Ag2RuBr6 (R-3) | rev-vdW-DF2 | largest on-site spin moment 0.973 Bohr magnetons
PtZn8 (I4/mmm, No. 139) | r²SCAN | DOS within ~0.2 eV of EF 0.240 states/eV per atom
L12 Ni3Sn (Pm-3m, No. 221), +2.4% [001] uniaxial strain | PET-OMat-S (machine-learned potential) | E_strained − E_unstrained 3.440 meV per atom | uniaxial tensile stress (negative in compression) 3.622 GPa
Nb3W5 (Im-3m, No. 229), (001) biaxial strain, ε = -1.2% | r2SCAN+SOC | calculated energy band gap 0.00 eV